DFT results

With r2SCAN+rVV10, we obtain for the reaction O-Cu(hfac)* + N2H4 → O-Cu(NHNH2)* + Hhfac (co-reactant's ligand exchange; following O-H* + Cu(hfac)2 → O-Cu(hfac)* + Hhfac; the grafted Cu is bonded to one O of the surface) on α-cristobalite SiO2(101) with 4.9 Q3 silanols (single Si-OH) per nm² (surface supercell of 1.63 nm²) a Cu-O distance at the transition state (a bond that the reaction breaks, longer of two) of 2.44 Å and a lower bound on the transition state's imaginary frequency of 187 cm-1.